Simulation summary

At the ωB97X-D3(BJ) level, the entrance-channel complex of the gas-phase WOCl4 + AlH(CH3)2 → WH(O)Cl3 + Al(CH3)2Cl exchange reaction (in the singlet electronic state) shows a molar entropy at 298 K and 1 bar referenced to the isolated reactants of -168.2 J/(mol K), a W–Al distance for the extra bond between the two reactants of 2.84 Å, a Mayer bond order (MBO) of the additional W–Al bond linking the reactants of 0.20, an O–Al distance for the extra bond between the two reactants of 1.87 Å, a Mayer bond order (MBO) of the additional O–Al bond linking the reactants of 0.60 and a Hirshfeld partial charge summed over the first reactant's atoms of -0.08 e.
According to PBE0-D3(BJ), the gas-phase reaction SiCl3(OPh) → SiCl3 + OPh (remark: not checked against measurements) has a bond dissociation enthalpy, ΔH_298 of 385.7 kJ mol⁻¹ and a reaction entropy at 298 K and 1 bar of 188 J/(mol K).
According to r²SCAN-D4//ωB97X-D3(BJ), gaseous RuOCl (name: chlorooxoruthenium) (remark: not checked against measurements; a ground state's spin is unsure) has an AIE of 9.34 eV, a vertical EA of 1.93 eV and an adiabatic EA of 2.34 eV.
At the DFT (LDA) level, polar o-ZrO2 with 6.25% of the cations replaced by Er and 1.56% of the O sites left vacant as compensation ((001) layer strained biaxially by -2%, random alloy modelled by a single Zr30Er2O63 SQS, no domain walls, long axis as 1 and polarization direction as 3, fluorite taken as the nonpolar reference) (remark: not checked against measurements) shows a stiffness coefficient C44 of 82 GPa, a stiffness coefficient C55 of 86 GPa and a stiffness coefficient C66 of 128 GPa.
According to rev-vdW-DF2, the reaction CH3N* → CH3* + N* on Al/Sc-terminated Al3Sc(111) (remark: this method missed its lab check) has a barrier height from the adsorbed reactant to the transition state of 1.92 eV.
According to HSE06 + Boltzmann transport with a constant mean free path, TiNi2Cu (Pmmn) (r2SCAN-relaxed structure, a < c < b) (remark: the same calculation in r2SCAN missed its lab check; so anisotropic that a polycrystal's value can lie far from the mean) has an ordinary RH at 295 K (H ∥ a, low-field limit, negative if electron-like) of 2.09 ×10⁻¹⁰ m³/C, an initial slope dρ_H/dB of the ordinary Hall resistivity for B ∥ b at 295 K (negative if electron-like) of -0.444 ×10⁻¹⁰ m³/C, an ordinary part of the weak-field Hall coefficient at 295 K for H//c (RH < 0 if electron-like) of 1.05 ×10⁻¹⁰ m³/C and a directionally averaged low-field Hall coefficient R0 at T = 295 K of 0.899 ×10⁻¹⁰ m³/C.
According to ωB97M-V//ωB97X-D3(BJ), gaseous WF2Cl4 (name: tetrachlorodifluorotungsten) has a cation relaxation energy (E_relaxed − E_neutral geometry) of -1.08 eV and a ΔE_relax (anion, neutral geometry → anion geometry) of -0.24 eV.
According to r²SCAN ΔSCF, an O atom (bonded to 1 Ti at 1.80 Å and 2 Al at 1.88 to 1.96 Å; 1.9 Å into the amorphous Al2O3 from the electrode's outer plane) in a stack of amorphous Al2O3 film with TiN(001) top and bottom electrodes and 5.2 × 10¹⁴ cm⁻² of extra oxygen (remark: atoms' shifts narrowly missed their lab check; one small model of the interface; the stack has a lower, rebuilt form; the shift's zero is unsure by a few tenths of an eV) has a ΔEB(O 1s) relative to the a-Al2O3 average taken 3–5.5 Å from the metal electrode of -0.79 eV.
According to HSE06 + Boltzmann transport with a constant mean free path, orthorhombic BaNi2P4 (r2SCAN-optimized geometry with lattice parameters a < b < c) (remark: the same calculation in r2SCAN missed its lab check) has a Hall carrier density at 295 K from the absolute value of the average Hall coefficient of 0.969 ×10²² cm⁻³ and a Hall mobility per nm of mean free path at 295 K of 2.31 cm2/V·s.
According to r²SCAN+rVV10, the ligand transfer F* + Hacac → acac* + HF, which hands acac to a top Al atom (originally bonded to 6 F) on α-AlF3(01-12) at its sixfold site (1.92 nm² cell) has a zero-point correction to the activation barrier from the adsorbed state of -0.08 eV, a zero-point energy correction to the transition-state energy, relative to the separated reactants of -0.03 eV and a zero-point energy change upon adsorption prior to reaction of 0.05 eV.
At the RPBE ΔSCF on r²SCAN+rVV10 geometries level, a surface Ru atom (bonded to 2 H and 9 Ru, and to N of the adsorbate; 0.1 Å above the adsorbate-free surface's top heavy atom; one of 3 alike) beside adsorbed atomic N on 1 ML H(fcc)/Ru(0001) (adsorbate coverage of 0.99 per nm²) (remark: at best metastable, as a reacted form is lower; a bond of the surface opens) shows a binding energy of the Ru 3d5/2 photoemission line (zero at the Fermi level, calibrated using one measured line) of 279.94 eV and a binding energy offset of the ruthenium 3d5/2 photoemission peak from the substrate's own peak of -0.06 eV.
According to HSE06 on r²SCAN geometries, the P63mc phase of ZnO incorporating 1.2×10²¹ Ga atoms per cm³ in place of 2.78% of its Zn atoms (periodically repeated neutral dopants, lattice constants fixed at the undoped r2SCAN values, no SOC) (remark: this method missed its lab check) has a Burstein–Moss shift ΔEBM (undoped host, rigid bands, same electron concentration) of 1.320 eV, a rigid-band electron optical effective mass of the undoped host at equal carrier density of 0.447 mₑ and a ħω_p (unscreened, undoped host in the RBA, equal electron density) of 1.90 eV.
At the RPBE on r²SCAN+rVV10 geometries level, single Re atom on free-standing pristine h-BN monolayer (remark: the same calculation in r2SCAN+rVV10 missed its lab check; a second code binds it more weakly) shows a −ΔE_ads at the most stable site, relative to the free atom of -0.17 eV and a penetration transition-state energy vs. free atom of 4.75 eV.
At the optB88-vdW//r²SCAN+rVV10 level, the reaction Hf(NMe2)4 → Hf(NMe2)3* + NMe2* (Hf(NMe2)4 = tetrakis(dimethylamido)hafnium) at a full inhibitor layer of acetic acid (bound by AcOH → C2H3O2* + ½ H2; 6.7 per nm²), less one molecule per cell, on clean (111) surface of copper (in-plane cell area 1.48 nm²) (remark: not checked against measurements; the inhibitors move aside, over an unknown barrier) shows a transition-state energy relative to the separated reactants of -0.29 eV, a ΔE‡ (from the adsorbed state) of 0.69 eV and a ΔEr for forming the adsorbed products from the non-interacting reactants of -0.64 eV.
According to r²SCAN-D4//ωB97X-D3(BJ), the gas-phase dissociation C2F → C2 + F (parent molecule: fluoroethynyl radical) (remark: not checked against measurements) has a ΔE_diss(0 K) of 4.97 eV.
According to rev-vdW-DF2//r²SCAN+rVV10, the reaction Sc* + 3 F* + HI(g) → Sc vacancy + ScF2I(g) + HF(g) at a top Sc atom (originally bonded to 5 F) on ScF3(100) at its fivefold site (1.62 nm² cell) (remark: r2SCAN+rVV10 missed its lab check on which materials etch; the vacancy's form may be peculiar to r2SCAN+rVV10) has an energy of the overall reaction per atom removed of 5.29 eV.
At the r²SCAN on r²SCAN+rVV10 geometries level, the reaction Si-H + H2O → Si-OH + H2 of one molecule with one Si-H bond in a-SiCN:H with 39 at.% H (modeled as Si36N22C28H54) (single representative site, d(Si–H) = 1.49 Å, attacked Si coordination: 1 H + 3 C, leaving H coordination: 1 Si) (remark: barely checked against measurements; the glass is a bond-switching model; probably about 0.2 eV too low, to judge by coupled cluster on molecules) shows a saddle-point energy (isolated molecule + pristine glass taken as zero) of 1.59 eV and an activation energy Ea from the lowest-energy pre-reaction state at the bond of 1.76 eV.
At the ωB97X-D3(BJ) level, the silyl-transfer reaction Al(C2H5)3 + SiH4 → Al(C2H5)2(SiH3) + C2H6 in the gas phase shows an entropy of reaction at 298 K and 1 bar of 21.8 J/(mol K) and a vibrational zero-point term in ΔrH of 9.2 kJ mol⁻¹.
At the ωB97M-V/SMD//B3LYP-D4 level, the aqueous reaction H2O2 + SiH2(OH)(SnH3) → H2O + SiH2(OH)(OSnH3) (undissociated molecules at 1 mol/L in pure water, no explicit solvent) (remark: checked against only a few measurements) shows a free energy of reaction ΔGr (T = 25 °C) of -458.2 kJ mol⁻¹ and a ΔE_rxn (electronic) of -473.8 kJ mol⁻¹.
At the r²SCAN on r²SCAN+rVV10 geometries level, an O atom (in C5CrO5; bonded to C, and to Ru of the surface; one of 2 alike) of reacted Cr(CO)6 (split into C5CrO5 (on Al and Ru) and CO (on Al and Ru)) on bare RuAl(110) (coverage 1.00 per nm²) (remark: other products may be lower) shows a ground-state QTAIM charge of O of -1.10 e, a final-state partial charge on O from Bader analysis, including the charge of the core hole of -0.74 e and a number of electrons gained by the adsorbate on core-hole formation from Bader analysis, which overestimates the charge transfer of 0.88.
At the RPBE + Boltzmann transport level, D022 NbPd3 (I4/mmm) (remark: the same calculation in r2SCAN missed its lab check) shows an electron-phonon resistivity at 373 K along [100] of 15.8 μΩ cm, an electron-phonon resistivity at 373 K along [001] of 29.1 μΩ cm and a direction-averaged phonon-limited resistivity at 373 K of 18.6 μΩ cm.
According to r²SCAN-D4//ωB97X-D3(BJ), the process ZrBr4(g) + e⁻ → ZrBr3(g) + Br⁺(g) + 2e⁻ (remark: not checked against measurements) has a 0 K thermochemical limit for the reaction of 16.09 eV.
At the TASK on r²SCAN+rVV10 geometries level, a (001)-oriented SrMoO3/P4mm-KNbO3/SrMoO3 heterostructure with SrO-terminated electrodes under short-circuit boundary conditions (17 cation layers, NbO2-terminated, cubic perovskite SrMoO3 strained to match the film, abrupt interfaces, single domain) (remark: the same calculation in HSE06 missed its lab check; sensitive to the k-mesh; carriers spilled into the film in r2SCAN+rVV10, so barriers and fields reflect a pinned band edge, not the interface; rough, as the potential in the film isn't linear) shows an electron Schottky barrier height with polarization pointing away from the interface of -0.36 eV, a φBn at the interface where P points from the film into the electrode of -0.35 eV, a depth of the valence-band maximum below the electrode Fermi level (P away from the interface) of 2.78 eV and a Φp (P pointing toward the interface) of 2.76 eV.
At the DFT-r2SCAN level, the complex formed by interstitial O and interstitial O in cubic yttrium sesquioxide (minimum-energy configuration at every charge state) (remark: not checked against measurements) shows a transition level ε(+/0) measured from the VBM of 0.14 eV, a pressure coefficient of the (+1/0) charge transition level with respect to the valence band edge of -14 meV/GPa and a d(EC − ET)/dp, +1/0 level of 41 meV/GPa.
At the r²SCAN on HSE06 geometries level, Sc on Si's site in alpha-quartz SiO2 (P3221) (charge 0, spin 1/2, about C1 symmetry, nucleus: Sc with 4 O at 1.89 to 2.11 Å, part of the defect, 2.11 Å from the atom with the most spin) (remark: not checked against measurements; HSE06, which gave the structure, may spread the hole too far) shows an eQV_zz/h at the ⁴⁵Sc nucleus of -44.3 MHz.
At the DFT-r2SCAN level, titanium(III) nitride (TiN) (Fm-3m) (under [111] uniaxial tensile stress) (remark: past the first instability in r2SCAN) shows a transverse strain perpendicular to the loading direction and to [1-10] at 32.5% tensile strain of -3.7 %, a transverse strain perpendicular to the loading direction and to [1-10] at 35% tensile strain of -3.7 %, a transverse strain perpendicular to the loading direction and to [1-10] at 37.5% tensile strain of -3.8 %, a transverse strain perpendicular to the loading direction and to [1-10] at 40% tensile strain of -3.8 %, a transverse strain perpendicular to the loading direction and to [1-10] at 42.5% tensile strain of -4.0 % and a transverse strain perpendicular to the loading direction and to [1-10] at 45% tensile strain of -4.1 %.
According to B2GP-PLYP-D3(BJ)//ωB97X-D3(BJ), cleavage of the AsF–Br bond in gas-phase AsFBr (remark: not checked against measurements) has a ΔE_diss(0 K) of 2.69 eV.
According to r²SCAN+rVV10//rev-vdW-DF2, the reaction RuH(PF3)4* → Ru(PF3)4* + H* on Ru/Si-terminated CsCl-type RuSi(110) (remark: this method puts whole depositions too far uphill) has a reaction energy relative to isolated adsorbed species, without coadsorbate interactions of -0.69 eV.
According to rev-vdW-DF2//r²SCAN+rVV10, the reaction Hf(HCOO)4* → Hf vacancy + Hf(HCOO)4(g) at a top Hf atom (originally bonded to 6 F) on (100) HfF4 (1.52 nm² slab cell) (remark: not checked against measurements; a state may be metastable) has a desorption energy of the volatile etch product of 3.65 eV.
At the ωB97M-V/SMD//B3LYP-D4 level, the aqueous cleavage of the In-O bond of In(OH)2(H2O)-OSn(OH)3 (a cluster model of an oxide of In, Ga, Zn or Sn, such as IGZO or ITO) by HF (3 additional explicit water molecules, 1 M etchant, pathway in which the metal first binds the incoming group) (remark: this method missed its lab check; the change with temperature is unreliable; the metal has fewer neighbors than in many solids, so may react far more easily than its film; the metal may hold too few waters; ωB97M-V's barriers on metals are below measured ones; forms with a further bridge, which can be much lower, were left out) shows a Δ‡G at 80 °C (greatest increase from the reactants or any preceding local minimum) of 51.3 kJ mol⁻¹ and a decadic logarithm of the Eyring–Polanyi rate per bond in s⁻¹ at 80 °C with etchant at 1 mol dm⁻³ of 5.3.
At the harmonic transition-state theory on rev-vdW-DF2 level, dissociation of adsorbed CH3NH2 into CH2NH2* and H* on Si-terminated Mo3Si(110) (remark: this method missed its lab check on barriers) shows a log10 of the forward rate coefficient in s⁻¹ at 200 °C of -1.4, a log10 of the forward rate coefficient in s⁻¹ at 300 °C of 1.0, a log10 of the forward rate coefficient in s⁻¹ at 400 °C of 2.7, a log10 of the reverse reaction rate per site in s⁻¹ at unit coverages and 300 °C of 4.1 and a base-10 logarithm of the reactive sticking coefficient at 300 °C of -5.5.
At the ωB97M(2) with measured sublimation enthalpies level, the reaction MoBr4(g) → Mo(s) + 2 Br2(g) (remark: the same calculation in ωB97M-V missed its lab check) shows a ΔH_rxn(298 K) of 2.36 eV.